DFT results

Within DFT-PBEsol, In3Te2 in R-3m, no. 166 (2 GPa) is found to have a V/N of 28.3 Å^3/atom.

Within DFT (LDA), Tl5Ir2Ba in Immm, no. 71 is found to have a computed band gap of 0.00 eV.